Simulation summary

amorphous In-Zn-O with In:Zn = 1:1, Zn atom (with a share of the trapped electrons; neighbours O at 1.93, 1.95 and 2.02 Å; nearest metal In at 2.64 Å; 2.88 Å from the defect) at interstitial H (charge -1; as a hydroxyl; nearest metals Zn at 2.4 Å, Zn at 2.6 Å, Zn at 2.7 Å, Zn at 2.7 Å and Zn at 2.9 Å); LAK on r2SCAN geometries (remark: such values missed their lab check; a learned potential made the glass; it may ionize in a larger cell; metals trap two of the electrons, and in HSE06 such forms are almost never as stable as charge +1; includes a lasting rearrangement of the glass); quadrupole coupling C_Q of ⁶⁷Zn: 10.9 MHz; field-gradient asymmetry η: 0.24
HCl adsorbed on clean Ge(100)-(2×2), primitive cell, buckled dimers, coverage 0.78 per nm², reacted: split into Cl (on Ge) and H (on Ge), 1 Cl-H bond opened; rev-vdW-DF2//r2SCAN+rVV10 (remark: the same calculation in r2SCAN+rVV10 missed its lab check; other products may be lower); reactive adsorption energy from the gas (negative if exothermic): -1.60 eV
Al0.67Sc0.33N (wurtzite), La content 2.08% of cation sites, cell and ions relaxed to zero stress, single Al31Sc16LaN48 SQS cell; HSE06 (remark: the same calculation in r2SCAN+rVV10 missed its lab check); optical permittivity perpendicular to c: 4.85; optical permittivity along c: 5.03
diamond cubic silicon, complex formed by an O interstitial defect and a substitutional Se dopant, charge state +2, Cs symmetry; RPBE at r2SCAN's lattice; mean distance from O to 2 Si neighbours (for the defect's O, 64-site cell, one k-point): 1.631 Å
quartz (silica) (space group P3221), Cu-on-Si substitution, charge 0, spin 3/2, about C2 symmetry, nucleus: O with 2 Si at 1.61 Å, 4.25 Å from the atom with the most spin, mean of 2 alike; r2SCAN on HSE06 geometries; quadrupole coupling eQVzz/h of ¹⁷O: -5.05 MHz; net spin on the atom (in its Voronoi cell): 0.020 electrons
amorphous In2O3, O atom (of those within 4 Å) whose 1s level changes most at interstitial H (charge -1); r2SCAN ΔSCF (remark: not checked against measurements; a learned potential made the glass; some sites include a lasting rearrangement of the glass; most sites probably have a lower form); scatter (1σ) of the core-level O 1s binding-energy shift (over 16 sites): 0.25 eV
amorphous In-Ga-O with In:Ga = 1:5, In atom (neighbours O at 2.08, 2.10, 2.11, 2.23, 2.24 and 2.33 Å; nearest metal Ga at 2.96 Å; 3.99 Å from the defect) at an O vacancy holding one H (charge 0; as H on metal; the missing O was bonded to 3 Ga; nearest metals Ga at 1.6 Å, Ga at 1.9 Å, Ga at 2.3 Å, Ga at 3.4 Å and Ga at 3.6 Å); LAK on r2SCAN geometries (remark: a learned potential made the glass; this form is never the stable one in HSE06); net s spin on the atom (in its PAW sphere): 0.001 electrons; net p spin on the atom (in its PAW sphere): -0.001 electrons; net d spin on the atom (in its PAW sphere): 0.000 electrons
bare Ru(0001), Al atom (in CH3Al; bonded to C, and to 3 Ru of the surface) of reacted AlHMe2 (split into CH4Al (on Ru) and CH3 (on Ru)), coverage 0.99 per nm²; r2SCAN on r2SCAN+rVV10 geometries (remark: other products may be lower); Bader charge of Al (ground state): 1.94 e; Bader charge of Al (with the core hole, counting its charge): 1.03 e; adsorbate's gain of Bader electrons with the core hole (which overstates the charge transfer): 1.75
AlN (space group F-43m), Ge on Al's site at the intrinsic stacking fault on (111), charge +1, relative to its site in the bulk on the polar fault's lower-energy side; PBEsol on rescaled r2SCAN geometries (VASP) (remark: not checked against measurements; uncertain by about 0.02 eV from the potential step across the fault); site energy (0.3 Å from the fault's middle towards the cation face, in hexagonal stacking): 0.297 eV; site energy (2.2 Å from the fault's middle towards the anion face, in hexagonal stacking): 0.462 eV; site energy (2.8 Å from the fault's middle towards the cation face, in cubic stacking): 0.085 eV
free-standing α-Al2O3 in the corundum structure (R-3c, (01-12) slab, thickness = 8 cation layers), hkl in the 4.8 × 4.8 × 13.0 Å cell setting, 2 H2O/24 Å² adsorbed on each face; one-shot HSE06 on r2SCAN+rVV10 orbitals and geometries (remark: not checked against measurements); energy relative to the bulk α (corundum, R-3c) phase and free H2O at 0 K: -32.4 meV per cation
hexagonal gallium nitride, Ge-on-N substitution, total magnetic moment 2 μB for q = +3 and 3 μB for q = +2; HSE06 (remark: one charge is never the lowest (negative U); the same atoms are lower as another defect; the spin is unsure); transition level above valence band (+3/+2): 0.24 eV; transition level below conduction band (+3/+2): 2.97 eV
ScF3(100) at its fivefold site, ligand transfer F* + SiCl2(CH3)2 → Cl* + SiFCl(CH3)2, which hands Cl to a top Sc atom (originally bonded to 5 F), 1.62 nm² cell; transition-state theory on rev-vdW-DF2//r2SCAN+rVV10 (remark: r2SCAN+rVV10 missed its lab check on barriers); log10 of the rate of crossing the barrier in s⁻¹ (from the gas at 1 Torr, per free site, 150 °C): -1.2; log10 of the rate of crossing the barrier in s⁻¹ (from the gas at 1 Torr, per free site, 250 °C): -1.2; log10 of the rate of crossing the barrier in s⁻¹ (from the gas at 1 Torr, per free site, 350 °C): -1.2; log10 of the rate constant of crossing the barrier in s⁻¹ (from the adsorbed state, 150 °C): 2.5; log10 of the rate constant of crossing the barrier in s⁻¹ (from the adsorbed state, 250 °C): 4.2; log10 of the rate constant of crossing the barrier in s⁻¹ (from the adsorbed state, 350 °C): 5.2
heavily doped InAs (F-43m) with 1.56% substitution of In by Cd ([Cd] = 2.8×10²⁰ cm⁻³), periodic doping, neutral charge state, lattice vectors held at pristine r2SCAN+rVV10 values, SOC off; LAK on r2SCAN geometries (remark: not checked against measurements); Fermi level below the valence band edge: 0.108 eV; Fermi level below the conduction band edge: 0.681 eV
Mg/W co-substituted anatase TiO2 with 1 Mg and 1 W on the Ti sublattice per 8 f.u., energetically most favorable arrangement found, stress-free cell (P-42m); r2SCAN+rVV10 (remark: not checked against measurements); shortest lattice constant: 3.782 Å; middle lattice constant: 3.782 Å; longest lattice constant: 9.644 Å; volume per formula unit: 34.49 Å³; largest displacement from an ideal site: 0.09 Å
B_Ni substitutional defect in the first atomic layer of the Ni-terminated δ-Ni2Si(100) surface, lattice parameters b < a < c; rev-vdW-DF2 (remark: this method missed its lab check on pure metals); segregation energy (from the like site 4.4 Å deep, negative if this site is favored): -1.82 eV
monoclinic HfO2 (space group P21/c), interstitial H next to interstitial N, net spin 1 μB at charge +1 and 0 μB at charge 0, in a metastable form at charge 0; HISS (remark: one charge is never the lowest (negative U); such values missed their lab check); emission width at 0 K (electron capture at charge +1): 0.62 eV
porous carbon-doped oxide (SiCOH) with a methyl-to-silicon ratio of 2:3 (Si27C18O45H54 supercell), reaction Si-CH3 + NH3 → Si-NH2 + CH4 of one molecule with one Si-CH3 bond, at a typical Si–C linkage of 1.84 Å, target Si bonded to 3 O and 1 C, leaving C to 3 H and 1 Si, with Si–C–X angles of 111°, 111° and 112°; rev-vdW-DF2 on r2SCAN+rVV10 geometries (remark: the same calculation in r2SCAN+rVV10 missed its lab check on reaction energies; the glass is a bond-switching model); reaction energy (from the free gas and the empty glass, with the by-product removed to the gas, negative if favourable): -0.60 eV
gas-phase reaction Fe(C4H6)(CO)⁻ → Fe(C4H6)⁻ + CO, ligand: butadiene; ωB97M-V//ωB97X-D3(BJ) (remark: not checked against measurements; the double hybrid and the other functionals disagree; a ground state's spin is unsure; spin-contaminated); dissociation energy at 0 K: 1.66 eV
(Mg, Hf) co-doped layered hexagonal GaN with 4.17% Mg and 4.17% Hf on the cation sites, layers held flat, cell and ions relaxed to zero stress, single Ga44Mg2Hf2N48 SQS cell; PBEsol (remark: the same calculation in HSE06 missed its lab check); theoretical band gap (counting any defect levels): 1.37 eV
cubic gallium arsenide, As antisite on the Ga site, total magnetic moment 1 μB for q = +1 and 0 μB for q = 0; HSE06 (remark: this level is far from its measurements; such barriers missed their lab check, and real ones can be far lower); classical capture barrier from the configuration-coordinate curves (electron capture at charge +1): 0.31 eV; Marcus capture barrier (electron capture at charge +1): 0.31 eV; classical capture barrier from the configuration-coordinate curves (hole capture at charge 0): 1.38 eV; Marcus capture barrier (hole capture at charge 0): 1.09 eV
SiH2(NEt2)2 adsorbed on fluorinated monoclinic ZrO2(-111), with 18.0 F per nm², molecular adsorption, coverage 0.75 nm⁻²; ωB97M-V//r2SCAN+rVV10 (remark: not checked against measurements; the surface is metastable, as it has a lower form; a bond of the surface opens); adsorption energy (negative if bound): -1.12 eV
GaI2⁻ formation by electron attachment to gas-phase GaFI2 with loss of a neutral fluorine atom; CCSD(T)//ωB97X-D3(BJ) (remark: not checked against measurements); thermochemical threshold energy at 0 K: 1.95 eV
heavily doped GaAs (F-43m) with 3.12% substitution of Ga by Sn ([Sn] = 6.9×10²⁰ cm⁻³), periodic dopants in charge state q = 0, undoped lattice parameters from r2SCAN, w/o SOC; LAK on r2SCAN geometries (remark: not checked against measurements); energy of the conduction valley at L relative to the band edge (undoped host): 0.269 eV; change on doping in the energy of the conduction valley at L relative to the band edge: 0.026 eV
polar orthorhombic (Pca21) ZrO2 with Y on 6.25% of the cation sites and compensating vacancies on 1.56% of the O sites, (111) film at -2% biaxial strain, one quasi-random Zr30Y2O63 cell, uniform polarization reversal with the polar and spacer layers swapping roles; r2SCAN (remark: not checked against measurements); switching barrier: 30.8 meV per formula unit; energy of the reversed state relative to the start, with the dopants left in place: 19.3 meV per formula unit; spontaneous polarization (half the charge switched along c): 49.9 μC/cm²
gaseous SnMe(NMe2)3, name: tris(dimethylamido)(methyl)tin; ωB97M-V//ωB97X-D3(BJ); change in the cation's energy on relaxing from the neutral's geometry: -0.49 eV
bare Rh(111), N atom (in C8H24N4Ta; bonded to 2 C and Ta; N-C 1.44 to 1.46 Å, N-Ta 2.04 Å) of reacted Ta(NMe2)5 (split into C8H24N4Ta (on Rh) and C2H6N (on Rh)), coverage 1.01 per nm²; PBEsol ΔSCF on r2SCAN+rVV10 geometries (remark: not checked against measurements; other products may be lower); core-level N 1s binding-energy shift (relative to N bonded to 2 C and Ta in gaseous Ta(NMe2)5, the mean over its unlike such atoms, after adding the adsorbate-free surface's work function): 0.34 eV
gas-phase reaction SeH(iPr) → SeH + iPr; ωB97M-V//PBE0-D3(BJ); bond dissociation enthalpy at 298 K: 249.8 kJ/mol; Gibbs energy of reaction at 298 K and 1 bar: 202 kJ/mol; Gibbs energy of reaction at 500 K and 1 bar: 171 kJ/mol; Gibbs energy of reaction at 700 K and 1 bar: 139 kJ/mol
electron-impact ion-pair formation from gas-phase NbF2Cl giving NbF2⁺ and Cl⁻; B2GP-PLYP-D3(BJ)//ωB97X-D3(BJ) (remark: not checked against measurements); thermochemical threshold energy at 0 K: 8.95 eV
ZnO (wurtzite), Ca content 4.17% of cation sites, zero stress, single Zn46Ca2O48 SQS, monodomain state; r2SCAN+rVV10 (remark: not checked against measurements); elastic constant C11: 205 GPa; elastic constant C12: 131 GPa; elastic constant C13: 117 GPa; elastic constant C33: 205 GPa; elastic constant C44: 36 GPa
gas-phase dissociation SnCpCl3⁻ → SnCl3⁻ + Cp; ωB97M-V//ωB97X-D3(BJ) (remark: not checked against measurements); dissociation energy at 0 K: 0.13 eV
Pt_6 on β-Mo2N-structured tetragonal W2N(001), bare surface, lowest-energy isomer identified, without surface reaction; PBEsol (remark: the same calculation in r2SCAN+rVV10 missed its lab check; rests on an intact structure that is metastable against reacting with the surface; the surface is metastable, as it has a lower form); binding energy per atom against isolated adatoms (positive if bound): -0.06 eV; energy to detach one atom as an isolated adatom: -0.01 eV; energy per atom relative to the bulk metal: -0.37 eV; energy to split into adsorbed clusters of 4 and 2 atoms: 1.72 eV; energy to split into adsorbed clusters of 3 and 3 atoms: 1.35 eV
TiN (space group Fm-3m), in compression along [111], other stresses relaxed; PBEsol (remark: not checked against measurements); ideal compressive strength (first peak of the true stress): 69.8 GPa; engineering compressive strain at the peak stress: 19.1 %